Ti₂N (dititanium nitride) (space group P4₂/mnm, #136), anti-rutile-type structure, in shear on (010) along [001], other stresses relaxed by PBEsol -> true stress in shear at 18.4% strain 21.1 GPa, true stress in shear at 18.8% strain 20.9 GPa, true stress in shear at 19.2% strain 19.9 GPa, true stress in shear at 21% strain 19.5 GPa
2H-MoTe2 (P63/mmc) with Zr on 4.17% of the Mo sites (5.4×10²⁰ cm⁻³), bulk layered crystal, periodic array of neutral dopants, at the undoped r2SCAN+rVV10 lattice, site symmetry mm2, no spin-orbit coupling by LAK on r²SCAN+rVV10 geometries (remark: not checked against measurements; another form is close in energy, and other methods may prefer it) -> dopant-induced CB edge shift (host-core reference) 0.029 eV, unfolded spectral weight of the conduction band minimum 92 %, Zr-projected weight of the conduction-band edge 0.7 %, energy of the minority-spin conduction band edge relative to the majority-spin edge 0.068 eV